Computed values

HSE06 + spin-orbit coupling gives n-type carriers in SSiTh [I4/mmm] a S at carrier concentration 1e+18 cm⁻³ and T = 600 K of 70 uV/K, a S at carrier concentration 1e+19 cm⁻³ and T = 600 K of 70 uV/K, a S at carrier concentration 1e+20 cm⁻³ and T = 600 K of 67 uV/K and a S at carrier concentration 1e+21 cm⁻³ and T = 600 K of -63 uV/K. HSE06 gives n-type carriers in O7S3Si2Y4 [I4_1/amd] a S at carrier concentration 1e+18 cm⁻³ and T = 600 K of -612 uV/K, a S at carrier concentration 1e+19 cm⁻³ and T = 600 K of -414 uV/K, a S at carrier concentration 1e+20 cm⁻³ and T = 600 K of -218 uV/K and a S at carrier concentration 1e+21 cm⁻³ and T = 600 K of -26 uV/K. r2SCAN + spin-orbit coupling gives holes in Bi2CaO4 [C2/c] (remark: The holes are so heavy that they may hop rather than move in bands, which the calculation assumes) a S at carrier concentration 1e+18 cm⁻³ and T = 600 K of 752 uV/K, a S at carrier concentration 1e+19 cm⁻³ and T = 600 K of 554 uV/K, a S at carrier concentration 1e+20 cm⁻³ and T = 600 K of 356 uV/K and a S at carrier concentration 1e+21 cm⁻³ and T = 600 K of 160 uV/K. r2SCAN + spin-orbit coupling predicts that holes in BaO [P6_3/mmc] has a S at carrier concentration 1e+18 cm⁻³ and T = 600 K of 760 uV/K, a S at carrier concentration 1e+19 cm⁻³ and T = 600 K of 562 uV/K, a S at carrier concentration 1e+20 cm⁻³ and T = 600 K of 365 uV/K and a S at carrier concentration 1e+21 cm⁻³ and T = 600 K of 180 uV/K. r2SCAN + spin-orbit coupling gives holes in Cs2F7Pa [C2/c] (remark: The holes are so heavy that they may hop rather than move in bands, which the calculation assumes) a S at carrier concentration 1e+18 cm⁻³ and T = 600 K of 792 uV/K, a S at carrier concentration 1e+19 cm⁻³ and T = 600 K of 593 uV/K, a S at carrier concentration 1e+20 cm⁻³ and T = 600 K of 394 uV/K and a S at carrier concentration 1e+21 cm⁻³ and T = 600 K of 193 uV/K. r2SCAN + spin-orbit coupling predicts that holes in BaSiF6 [R-3m] has a S at carrier concentration 1e+18 cm⁻³ and T = 600 K of 749 uV/K, a S at carrier concentration 1e+19 cm⁻³ and T = 600 K of 551 uV/K, a S at carrier concentration 1e+20 cm⁻³ and T = 600 K of 354 uV/K and a S at carrier concentration 1e+21 cm⁻³ and T = 600 K of 166 uV/K. r2SCAN + spin-orbit coupling predicts that holes in Ba4MgSi2N6 [Fddd] has a S at carrier concentration 1e+18 cm⁻³ and T = 600 K of 768 uV/K, a S at carrier concentration 1e+19 cm⁻³ and T = 600 K of 569 uV/K, a S at carrier concentration 1e+20 cm⁻³ and T = 600 K of 371 uV/K and a S at carrier concentration 1e+21 cm⁻³ and T = 600 K of 171 uV/K. r2SCAN + spin-orbit coupling gives n-type carriers in CdMgSeTe [R3m] a S at carrier concentration 1e+18 cm⁻³ and T = 600 K of -355 uV/K, a S at carrier concentration 1e+19 cm⁻³ and T = 600 K of -172 uV/K and a S at carrier concentration 1e+20 cm⁻³ and T = 600 K of -55 uV/K. HSE06 + spin-orbit coupling gives n-type carriers in c-BN a S at carrier concentration 1e+18 cm⁻³ and T = 600 K of -563 uV/K, a S at carrier concentration 1e+19 cm⁻³ and T = 600 K of -366 uV/K, a S at carrier concentration 1e+20 cm⁻³ and T = 600 K of -179 uV/K and a S at carrier concentration 1e+21 cm⁻³ and T = 600 K of -52 uV/K. r2SCAN + spin-orbit coupling predicts that holes in LiNa3O7P2 [C222_1] (remark: The holes are so heavy that they may hop rather than move in bands, which the calculation assumes) has a S at carrier concentration 1e+18 cm⁻³ and T = 600 K of 820 uV/K, a S at carrier concentration 1e+19 cm⁻³ and T = 600 K of 622 uV/K, a S at carrier concentration 1e+20 cm⁻³ and T = 600 K of 424 uV/K and a S at carrier concentration 1e+21 cm⁻³ and T = 600 K of 228 uV/K. r2SCAN + spin-orbit coupling predicts that n-type carriers in BaFScSe2 [P4/mmm] has a S at carrier concentration 1e+18 cm⁻³ and T = 600 K of -516 uV/K, a S at carrier concentration 1e+19 cm⁻³ and T = 600 K of -320 uV/K, a S at carrier concentration 1e+20 cm⁻³ and T = 600 K of -145 uV/K and a S at carrier concentration 1e+21 cm⁻³ and T = 600 K of -46 uV/K. r2SCAN + spin-orbit coupling predicts that holes in Bi3Mg2O14Sb3 [R-3m] has a S at carrier concentration 1e+18 cm⁻³ and T = 600 K of 780 uV/K, a S at carrier concentration 1e+19 cm⁻³ and T = 600 K of 581 uV/K, a S at carrier concentration 1e+20 cm⁻³ and T = 600 K of 383 uV/K and a S at carrier concentration 1e+21 cm⁻³ and T = 600 K of 182 uV/K. HSE06 + spin-orbit coupling gives n-type carriers in rhombohedral AsF6Na [R-3] a S at carrier concentration 1e+18 cm⁻³ and T = 600 K of -567 uV/K, a S at carrier concentration 1e+19 cm⁻³ and T = 600 K of -370 uV/K, a S at carrier concentration 1e+20 cm⁻³ and T = 600 K of -183 uV/K and a S at carrier concentration 1e+21 cm⁻³ and T = 600 K of -54 uV/K. HSE06 + spin-orbit coupling gives holes in HfN4Ti2 [Cmcm] a S at carrier concentration 1e+18 cm⁻³ and T = 600 K of -11 uV/K, a S at carrier concentration 1e+19 cm⁻³ and T = 600 K of -8 uV/K, a S at carrier concentration 1e+20 cm⁻³ and T = 600 K of 27 uV/K and a S at carrier concentration 1e+21 cm⁻³ and T = 600 K of 61 uV/K. r2SCAN + spin-orbit coupling gives n-type carriers in Sr2PbO4-type Cd2O4Sn a S at carrier concentration 1e+18 cm⁻³ and T = 600 K of -367 uV/K, a S at carrier concentration 1e+19 cm⁻³ and T = 600 K of -181 uV/K and a S at carrier concentration 1e+20 cm⁻³ and T = 600 K of -56 uV/K. HSE06 + spin-orbit coupling gives holes in Cd2HgS3 [Cc] a S at carrier concentration 1e+18 cm⁻³ and T = 600 K of 672 uV/K, a S at carrier concentration 1e+19 cm⁻³ and T = 600 K of 474 uV/K, a S at carrier concentration 1e+20 cm⁻³ and T = 600 K of 279 uV/K and a S at carrier concentration 1e+21 cm⁻³ and T = 600 K of 108 uV/K.